Compound & Symmetry & System & Method & Remark & Calculated energy gap between occupied and unoccupied states [eV] \\
\hline
PbSn2SSe2 & I4/mmm & neutral Sn vacancy, 30-atom cell & PBEsol & - & 0.000 \\
In6GaP3As4 & R3m & Si substituting for As (site 4 of 4), 1 in 16 & r2SCAN & doubtful: the moment doesn't fit the electron count, so bands are partly filled on this k-mesh & 0.000 \\
In2Ga3AlAs6 (indium gallium aluminum arsenide) & P2 & Sn at the Ga position (site 1 of 2), sublattice concentration 1/6 & SOGGA & - & 0.000 \\
InAl3P2Sb2 & Cmm2 & S at the Sb position, 25% S doping & HSE06 & - & 0.000 \\
pyrite-type palladium pernitride & - & Ta at the Pd position, sublattice concentration 1/16 & HSE06 & - & 0.000 \\
PbSnSe2 & R-3m & - & r2SCAN+rVV10 & - & 0.000 \\
YTlGeBr6 & P312 & neutral interstitial Tl, 27-atom supercell & MGGAC & doubtful & 0.429 \\
WCl2Br2 & Immm & neutral Br vacancy (site 1 of 2), 30-atom supercell & HSE06 & - & 0.000 \\